At the PBEsol level, CuCoSbAs [P3m1] shows an a-axis length of 3.816 Å, a c lattice constant of 5.074 Å, a density ρ of 8.283 g/cc, a mean NN distance of 2.440 Å and a minimum nearest-neighbour distance of 2.411 Å.
At the r2SCAN level, Pb_Ga in GaFe [Pm-3m] (1 in every 16 substituted) shows an a-axis length of 2.989 Å, an average distance from the dopant site to its 8 nearest neighbors of 2.761 Å and a change in cell volume per atom of 5.508 %.
At the PBEsol level, C_N (site 1 of 3) in Sc4YN5 [R-3m] (1 in every 15 substituted) shows an a-axis length of 3.222 Å, a c lattice constant of 39.62 Å, an average distance from the dopant site to its 6 nearest neighbors of 2.341 Å and a change in cell volume per atom of 0.821 %.
According to PBEsol, Zr2HfN3 [P-6m2] has an a-axis length of 3.149 Å and a c lattice constant of 16.28 Å.
At the PBEsol level, LiAg2Cl2Br [P3m1] shows an a-axis length of 3.847 Å and a c lattice constant of 9.402 Å.
According to PBEsol, Ni_Co (next to 6 Co, 1 Ge and 6 Si) in ordered CoGe0.25Si0.75 [R3] (1 in every 16 substituted) has an a-axis length of 6.258 Å, a c lattice constant of 7.726 Å, an average distance from the dopant site to its 13 nearest neighbors of 2.546 Å and a change in cell volume per atom of 0.256 %.
At the PBEsol level, Sc_Ba in SnZrBa2O6 [P4/mmm] (1 in every 6 substituted) shows an a-axis length of 4.169 Å, a c lattice constant of 8.346 Å, an average distance from the dopant site to its 12 nearest neighbors of 2.792 Å and a change in cell volume per atom of 1.203 %.
According to LDA, ordered Ge0.875Si0.125 [R3] has an a-axis length of 9.661 Å and a c lattice constant of 5.944 Å.
According to r2SCAN, B_N (next to 4 Nb and 2 Ta) in ordered Ta0.5Nb0.5N [Imm2] (dopant: B, 5%) has an a-axis length of 2.954 Å, a lattice constant b of 11.51 Å, a c lattice constant of 5.124 Å, an average distance from the dopant site to its 6 nearest neighbors of 2.240 Å and a change in cell volume per atom of 0.699 %.
According to PBEsol, Cd_In (site 3 of 3) in Ga3In3PAs5 [R3] (1 in every 12 substituted) has an a-axis length of 7.098 Å, a c lattice constant of 20.46 Å, an average distance from the dopant site to its 4 nearest neighbors of 2.568 Å and a change in cell volume per atom of -0.530 %.
According to PBEsol, Ti2HfN3 [I4/mmm] has an a-axis length of 3.059 Å and a c lattice constant of 12.97 Å.
At the PBEsol level, In_Li (next to 4 Ag and 4 Li) in BiPbAg2Li4 [R3m] (1 in every 16 substituted) shows an a-axis length of 4.745 Å, a c lattice constant of 23.34 Å, an average distance from the dopant site to its 8 nearest neighbors of 2.927 Å and a change in cell volume per atom of 2.025 %.